Calculated properties

With r²SCAN+SOC, we obtain for a neutral W monovacancy (VW) in WB4 (Immm) (biaxially strained by +1.5% in the (001) plane, cell of 40 atoms) an electronic density of states near the Fermi level (within about 0.4 eV) of 0.179 states/eV per atom.
Calculations on Zr2Si3Ge (Pm) with PBEsol yield an electronic density of states near the Fermi level (within about 0.4 eV) of 0.257 states/eV per atom and a formation energy referenced to the Cmcm phases of ZrGe2 and ZrSi2 of 4.899 meV/atom.
Calculations on a neutral W monovacancy (VW) in NbWS4 (P-6m2) (24-atom supercell) with LDA yield an electronic density of states near the Fermi level (within about 0.4 eV) of 0.676 states/eV per atom.
With PBE, we obtain for W2MoGeSi5 (P1) an electronic density of states near the Fermi level (within about 0.4 eV) of 0.146 states/eV per atom.
With PBE+D3(BJ), we obtain for a neutral Te monovacancy (VTe) in TaWS3Te (P3m1) (24-atom supercell) an electronic density of states near the Fermi level (within about 0.4 eV) of 0.414 states/eV per atom.
Calculations on Li substituting for Zn (LiZn) in Na2Zn2AsSb (P4mm) (12.5% Li-doped) with revPBE yield an electronic density of states near the Fermi level (within about 0.4 eV) of 0.143 states/eV per atom.
With PBEsol, we obtain for CaMnCoP2 (I-4m2) an electronic density of states near the Fermi level (within about 0.4 eV) of 0.524 states/eV per atom.
With PBEsol, we obtain for a neutral native C interstitial (C_i) in rock-salt HfC (32-atom supercell) an electronic density of states near the Fermi level (within about 0.4 eV) of 0.158 states/eV per atom.
With PBE, we obtain for Pb substituting for Ag (PbAg) in Li4AgInSn2 (R-3m) (1/4 substitution) an electronic density of states near the Fermi level (within about 0.4 eV) of 0.306 states/eV per atom.
Calculations on 3R-CaSi2 with r2SCAN yield an electronic density of states near the Fermi level (within about 0.4 eV) of 0.251 states/eV per atom.
Calculations on Cs2KAgF6 (Fm-3m) with r2SCAN (remark: doubtful: the average over energy may be far from the value at the Fermi level itself, and can even change the other way) yield an electronic density of states near the Fermi level (within about 0.4 eV) of 0.553 states/eV per atom.
Calculations on Pb substituting for Ge (PbGe) in IrPdGe (P4/nmm) (1/8 substitution) with rVV10 yield an electronic density of states near the Fermi level (within about 0.4 eV) of 0.678 states/eV per atom.
Calculations on Sn substituting for P (SnP) in SrCuP (P6_3/mmc) (1/8 substitution) with PBEsol yield an electronic density of states near the Fermi level (within about 0.4 eV) of 0.200 states/eV per atom.
With PBEsol, we obtain for Zn3Si2GeP6 (P31m) (remark: doubtful: the average over energy may be far from the value at the Fermi level itself, and can even change the other way) an electronic density of states near the Fermi level (within about 0.4 eV) of 0.208 states/eV per atom.
With r2SCAN, we obtain for LaMo6S8 (R-3) (remark: doubtful: the average over energy may be far from the value at the Fermi level itself, and can even change the other way) an electronic density of states near the Fermi level (within about 0.4 eV) of 0.292 states/eV per atom.
With SCAN, we obtain for neutral Mo on the W site (MoW) (next to 10 Si) in W3MoGeSi7 (Amm2) (24-atom supercell) an electronic density of states near the Fermi level (within about 0.4 eV) of 0.112 states/eV per atom.
With PBE, we obtain for TaNbAl6 (P4/mmm) an electronic density of states near the Fermi level (within about 0.4 eV) of 0.157 states/eV per atom.
With PBEsol, we obtain for Si substituting for C (SiC) (site 2 of 2) in TiMoCN (P3m1) (1/8 substitution) an electronic density of states near the Fermi level (within about 0.4 eV) of 0.494 states/eV per atom.
Calculations on MoRe3S4Te4 (R3m) with PBEsol (remark: doubtful) yield an electronic density of states near the Fermi level (within about 0.4 eV) of 0.245 states/eV per atom.
With r²SCAN+SOC, we obtain for neutral W on the Mo site (WMo) in WMoGe2Si2 (Amm2) (36-atom supercell) an electronic density of states near the Fermi level (within about 0.4 eV) of 0.150 states/eV per atom.
Calculations on As substituting for S (AsS) (next to 2 Mo and 1 Re) in MoReS2Te2 (Imm2) (1/8 substitution) with vdW-DF2 yield an electronic density of states near the Fermi level (within about 0.4 eV) of 0.465 states/eV per atom.
Calculations on α-Ti with r2SCAN yield an electronic density of states near the Fermi level (within about 0.4 eV) of 1.062 states/eV per atom.
With r²SCAN+rVV10, we obtain for PtRhTe4 (C2/m) an electronic density of states near the Fermi level (within about 0.4 eV) of 0.275 states/eV per atom.
Calculations on hcp Pd (P6_3/mmc) with r2SCAN yield an electronic density of states near the Fermi level (within about 0.4 eV) of 1.847 states/eV per atom.
With LDA (VWN), we obtain for Au substituting for Pt (AuPt) in FePtNi6 (Fm-3m) (1/4 substitution) an electronic density of states near the Fermi level (within about 0.4 eV) of 1.216 states/eV per atom, a spin polarization ratio near the Fermi energy of -51.01 % and a largest on-site spin moment of 2.917 μ_B.
With revPBE, we obtain for V substituting for Si (3-fold site) in Si2CGe (R3m) (1 in 14) an electronic density of states near the Fermi level (within about 0.4 eV) of 0.262 states/eV per atom, a spin polarization ratio near the Fermi energy of 29.01 %, a net spin magnetization integrated over the cell of 2.668 μ_B and a largest on-site spin moment of 2.005 μ_B.
With PBEsol, we obtain for a neutral native As interstitial (As_i) in Fe4SbAs (P4mm) (24-atom supercell) an electronic density of states near the Fermi level (within about 0.4 eV) of 0.943 states/eV per atom, a spin polarization ratio near the Fermi energy of -21.26 %, a net spin magnetization integrated over the cell of 23.58 μ_B and a largest on-site spin moment of 2.489 μ_B.
With PBEsol, we obtain for C substituting for N (CN) in Cu3NF3 (Pm-3m) (1/4 substitution) (remark: doubtful: the average over energy may be far from the value at the Fermi level itself, and can even change the other way) an electronic density of states near the Fermi level (within about 0.4 eV) of 0.564 states/eV per atom.
Calculations on a neutral Mo-on-W antisite in WMoCuAl5 (Cmmm) (under +1.5% of biaxial strain in the (110) plane (on the ordered crystal's own axes), 32-atom cell) with PBE yield an electronic density of states near the Fermi level (within about 0.4 eV) of 0.192 states/eV per atom.
With r2SCAN, we obtain for S substituting for C (SC) in Mo3CP2 (R32) (1/4 substitution) an electronic density of states near the Fermi level (within about 0.4 eV) of 0.432 states/eV per atom.
With PW91+SOC, we obtain for BaCaCd4Sb4 (P2/m) an electronic density of states near the Fermi level (within about 0.4 eV) of 0.062 states/eV per atom.
With PBE, we obtain for a 2D sheet of HfTe2 an electronic density of states near the Fermi level (within about 0.4 eV) of 0.222 states/eV per atom.